Simulation summary

Task: estimate the rev-vdW-DF2 result for bond cleavage in MoO(NH3)(OH)* yielding MoO(NH2)(OH)* and H* on the Mo/N-terminated (001) facet of β-phase Mo2N (remark: the barrier may be too low, as DFT didn't follow the whole path).
Answer: d(N–H) at the transition state for the bond being cleaved 1.50 Å, TS imaginary mode frequency with a frozen slab (absolute value) 1200 cm^-1, net atomic Bader charges summed over the adsorbate in the transition state -0.66 e and ΔZPE‡ (forward) -0.18 eV

Q: What does rev-vdW-DF2 give for Ta(NH)I2* → Ta(HI)NI* on the N-terminated ε-TaN(10-11) surface?
A: The d(N–H) at the transition state for the bond being cleaved is 1.87 Å, the d(I–H) at the transition state for the incipient bond is 1.72 Å, the TS imaginary mode frequency with a frozen slab (absolute value) is 518 cm^-1, the net atomic Bader charges summed over the adsorbate in the transition state is -0.75 e and the ΔZPE‡ (forward) is -0.17 eV.

Q: What does rev-vdW-DF2 give for the transformation of surface-bound Ti(NH2)Br4 into surface-bound Ti(HBr)(NH)Br3 on the nitrogen/titanium-terminated (100) face of TiN?
A: The d(N–H) at the transition state for the bond being cleaved is 2.17 Å, the d(Br–H) at the transition state for the incipient bond is 1.46 Å, the TS imaginary mode frequency with a frozen slab (absolute value) is 131 cm^-1, the net atomic Bader charges summed over the adsorbate in the transition state is -1.02 e and the ΔZPE‡ (forward) is -0.18 eV.

Q: What does rev-vdW-DF2 give for CNH2* dissociation to CNH* + H* on Si-terminated IrSi(011) (cell axes ordered b < a < c)?
A: The d(N–H) at the transition state for the bond being cleaved is 1.48 Å, the TS imaginary mode frequency with a frozen slab (absolute value) is 943 cm^-1, the net atomic Bader charges summed over the adsorbate in the transition state is -0.63 e and the ΔZPE‡ (forward) is -0.21 eV.

Q: What does rev-vdW-DF2 give for CNH(ads) → CN(ads) + H(ads) on the Ir(111) surface?
A: The d(N–H) at the transition state for the bond being cleaved is 1.45 Å, the TS imaginary mode frequency with a frozen slab (absolute value) is 1382 cm^-1, the net atomic Bader charges summed over the adsorbate in the transition state is -0.45 e and the ΔZPE‡ (forward) is -0.17 eV.

Task: estimate the rev-vdW-DF2 result for N2H4(ads) → NH2NH(ads) + H(ads) on the Mo(110) surface.
Answer: d(N–H) at the transition state for the bond being cleaved 1.30 Å, TS imaginary mode frequency with a frozen slab (absolute value) 1188 cm^-1, net atomic Bader charges summed over the adsorbate in the transition state -0.30 e and ΔZPE‡ (forward) -0.17 eV

Q: What does rev-vdW-DF2 give for the bond-breaking step that turns adsorbed NH3 into adsorbed NH2 plus hydrogen adatom on Co/Si-terminated CoSi2(110)?
A: The d(N–H) at the transition state for the bond being cleaved is 1.35 Å, the TS imaginary mode frequency with a frozen slab (absolute value) is 1204 cm^-1, the net atomic Bader charges summed over the adsorbate in the transition state is -0.38 e and the ΔZPE‡ (forward) is -0.19 eV.

Q: What does rev-vdW-DF2 give for the surface reaction NH2(ads) + O(ads) → NH(ads) + OH(ads) on Ni-terminated δ-Ni2Si(100) in the b < a < c setting?
A: The d(N–H) at the transition state for the bond being cleaved is 3.81 Å, the d(H–O) at the transition state for the incipient bond is 0.97 Å, the TS imaginary mode frequency with a frozen slab (absolute value) is 466 cm^-1, the net atomic Bader charges summed over the adsorbate in the transition state is -1.90 e and the ΔZPE‡ (forward) is -0.10 eV.

Task: estimate the rev-vdW-DF2 result for the reaction NH3* + F* → NH2* + HF* on Ru(0001) precovered with 5.9 N per nm² (slab area 1.02 × 10⁻¹⁴ cm² per cell).
Answer: d(N–H) at the transition state for the bond being cleaved 1.82 Å, d(H–F) at the transition state for the incipient bond 0.98 Å, TS imaginary mode frequency with a frozen slab (absolute value) 224 cm^-1, net atomic Bader charges summed over the adsorbate in the transition state -0.38 e and ΔZPE‡ (forward) -0.11 eV

Task: estimate the rev-vdW-DF2 result for the elementary step NH3* + I* → NH2* + HI* on Al/Rh-terminated RhAl(110).
Answer: d(N–H) at the transition state for the bond being cleaved 2.04 Å, d(H–I) at the transition state for the incipient bond 1.69 Å, TS imaginary mode frequency with a frozen slab (absolute value) 95 cm^-1, net atomic Bader charges summed over the adsorbate in the transition state -0.51 e and ΔZPE‡ (forward) -0.18 eV